DFT results

O/Re(0001) at +2% strain by r²SCAN (VASP, free layers: 2, k points: 12, layers: 4) → O adsorption energy at 1/4 ML coverage -3.87 eV, differential O adsorption energy from 1/4 to 1/2 ML -3.73 eV
Si⁰→Si³⁺→O jump of antimony in Si(001)/SiO2 interface model B (entry 5: Si-Si distance 2.34 Å, Si-O-Si angle 137°) at an applied strain of +0.4% by HSE06 (CP2K, on relaxed structures, arrangements: 3, auxiliary basis: admm-tz2p) → energy difference for the hop (final minus initial) 0.870 eV
O2 on clean Pt(111) by r²SCAN (our DFT code, free layers: 2, k points: 12, layers: 4) → O2 dissociation energy barrier ΔE‡ 0.00 eV, energy change on dissociative chemisorption of O2 -2.32 eV, work function of the surface without the incoming O2 5.69 eV
boron replacing silicon at site 1 (surrounded by 3 Co and 2 Si) in atomic plane 1 of sample 1 of an amorphous Co0.50Si0.50 contact on silicon by a tunnelling model on HSE06 + SOC → log10 of the specific contact resistivity in Ω·cm² -8.98
carbon dopant replacing germanium at site 2 of atomic plane 2 (coordinated by 2 Ge and 2 Si) at the interface between Si0.5Ge0.5 and amorphous Ti0.62(Si,Ge)0.38, sample 1 by HSE06 + SOC → energy change on segregation from the bulk 0.08 eV, change in electron Schottky barrier height -0.106 eV
reaction of F3Si-OSiF3 with one HF molecule by MP2 (PySCF) → energy of reaction -0.093 eV
substitutional aluminum impurity at the a-Ti0.62(Si,Ge)0.38-on-Si0.5Ge0.5 contact (sample 2, atomic plane 2, Si site 1, first shell of 2 Ge and 2 Si) by DFT-r2SCAN → change in volume relative to the undoped structure -3.51 Å³, residual energy following removal of the dopant impurity -0.035 eV, size of the volume change retained after the dopant is taken out 1.6 Å³
Ge jump between two O neighbors of Si⁴⁺ in amorphous SiO2 (structure A, around site 30, Si-O-Si = 127° and 132°) by HSE06 (CP2K, on a learned potential's structure, spin orbit: False) → energy difference for the hop (final minus initial) 1.42 eV
O on a monolayer Rh skin over a Tc interlayer on Rh(111) by the mean of r²SCAN and BEEF-vdW → O adsorption energy at 1/4 ML coverage -1.74 eV, differential O adsorption energy from 1/4 to 1/2 ML -1.04 eV, surface–subsurface layer swap energy with adsorbed O -0.37 eV/atom
oxygen on a monolayer of Ir on Ru on Ir(111) at +2% strain by the mean of r²SCAN and BEEF-vdW → O adsorption energy at 1/4 ML coverage -1.62 eV, differential O adsorption energy from 1/4 to 1/2 ML -1.05 eV, differential adsorption energy of oxygen on going from 1/2 to 1 monolayer -0.3 eV, work function shift at 1/4 ML coverage 0.09 eV, O–surface stretching frequency at 1/4 ML 469 1/cm, surface–subsurface layer swap energy with adsorbed O -0.20 eV/atom
formation of FH2Si–GeH(NH2)–Cl by insertion of GeH(NH2) into FH2Si–Cl by MP2 (PySCF, basis: jun-cc-pV(Q+d)Z) → ΔEr -55.37 kJ mol⁻¹
a Σ11(113) grain boundary in Mo with C in hole 1 and S in hole 3 and its roomy atom taken out by DFT-r2SCAN → ΔE_seg per defect -1.15 eV, EGB 1.84 J/m², GB expansion eGB 1.09 Å, specific grain boundary resistance 1.033 fΩ m²
a (10-13) grain boundary in Ru with O in hole 1 and C for its roomy atom and S for its tight atom by LDA (SIESTA, on a learned potential's structure, single-ζ) → specific grain boundary resistance 1.213 fΩ m²
B hopping along Si⁰-Si³⁺-S(for O) at a Si(110)/SiO2 interface, model A (entry 1: Si-Si 2.33 Å, Si-O-Si 125°) at -3.0% strain with charge +1 by r²SCAN (VASP, on a learned potential's structure) → energy difference for the hop (final minus initial) 0.03 eV
CO leaving F2(H3SiO)Si-OCF by MP2 (PySCF, basis: jun-cc-pV(Q+d)Z) → energy of reaction -2.607 eV
Si²⁺–O–Si⁴⁺ diffusion path of B across bridge #21 (150° angle at O) at the model B Si(001)–SiO2 interface for the q = +1 charge state by DFT-HSE06 → defect formation energy relative to the atom in c-Si and an equally charged host 1.54 eV, energy difference for the hop (final minus initial) 0.200 eV, migration barrier height ΔEm 1.66 eV